DFT (r2SCAN) gives orthorhombic Sc8IrIn2 in Immm, orthorhombic a magnetic moment of 0.36 μB/atom.
r2SCAN+rVV10 gives rhombohedral CeEuP2 in R-3m, rhombohedral a μ_Ce of 0.32 μB, a μ_Eu of 6.60 μB and a μ_P of -0.07 μB.
DFT (r2SCAN) predicts that rhombohedral Y2(CN2)3 in R-3c, rhombohedral has a hole effective mass in the ab plane of 3.7 m_0 and a hole mass parallel to the c-axis of 2.1 m_0.
DFT (r2SCAN) predicts that tetragonal Hf3FeRh2 in P4/mmm, tetragonal has a volume scaling exponent of the magnetic moment of 2.37 and a hydrostatic bulk modulus of 172 GPa.
r2SCAN+rVV10 gives Re3Te4Cl in P-1 a dNN(Re–Cl) of 2.39 Å, a NN Re–Re separation of 2.64 Å and a dNN(Re–Te) of 2.69 Å.
DFT (r2SCAN) predicts that ScAgZn14 in Amm2 has a spectral width of the indefinite-permittivity range of 0.00 eV and a mean imaginary part of the interband dielectric function from 800 to 2500 nm of 78.
DFT (r2SCAN) predicts that Ni2PdGa2 in P4/mbm has an elastic stiffness constant C11 of 218 GPa, an elastic stiffness constant C12 of 152 GPa, an elastic stiffness constant C13 of 130 GPa, an elastic stiffness constant C33 of 255 GPa, an elastic stiffness constant C44 of 62.3 GPa and an elastic stiffness constant C66 of 55.2 GPa.
r2SCAN+rVV10 predicts that TaNi2Se2S in P21/m has a resistivity–mean free path product along the worst axis of 90.4 ×10⁻¹⁶ Ω m².
r2SCAN+rVV10 gives tetragonal Ba3Ta2S7 in I4/mmm, tetragonal an unscreened free-electron (Drude) plasma energy of 3.15 eV, an unscreened plasma energy (minimum over polarisation directions) of 0.46 eV, a lowest-energy plasmon of 1.37 eV, a photon-energy span of the clear window above the plasmon of 0.56 eV, a solar absorptance of an opaque sample of 62 % and a visible transmittance T_vis at a film thickness of 10 nm of 74 %.
DFT (r2SCAN) predicts that V2Ir3Zn in P4/mmm (remark: metallic, and in good metals electrons carry most of the heat) has a ratio of bulk to shear moduli (K/G) of 2.05, a speed of longitudinal sound waves of 5.30 km s⁻¹, a transverse elastic wave velocity vt of 2.88 km s⁻¹, a Debye sound velocity vD of 3.21 km s⁻¹, a Debye temperature of 399 K and a minimum lattice thermal conductivity of 1.1 W/(m K).
r2SCAN+U gives tetragonal SrAcVO4 in I4mm, tetragonal a magnetic moment of 0.00 μB/atom.
DFT (r2SCAN) gives V5MoRu2 in I4/mmm an abs(CQ) for Ru of 67.7 MHz and a highest NQR transition frequency for Ru of 20.3 MHz.
DFT (r2SCAN) predicts that tetragonal Mg4ZrRh5 in P4/mmm, tetragonal has a mean atoms-in-molecules (AIM) charge on Mg of 1.58 e, a mean atoms-in-molecules (AIM) charge on Zr of 1.64 e and a mean atoms-in-molecules (AIM) charge on Rh of -1.59 e.
DFT (r2SCAN) predicts that tetragonal Ca2MgZn4Al3 in P-4m2, tetragonal has a mean atoms-in-molecules (AIM) charge on Ca of 1.38 e, a mean atoms-in-molecules (AIM) charge on Mg of 1.44 e, a mean atoms-in-molecules (AIM) charge on Zn of -1.35 e and a mean atoms-in-molecules (AIM) charge on Al of 0.41 e.
DFT (r2SCAN) predicts that Zr5AlSn3 in P63/mcm has an average Bader volume of Zr of 17.3 Å^3, an average Bader volume of Al of 20.1 Å^3 and an average Bader volume of Sn of 29.1 Å^3.
DFT (r2SCAN) gives K3Ag2O4 in Cmcm an energy separation to the next valence band of the same spin of 0.00 eV.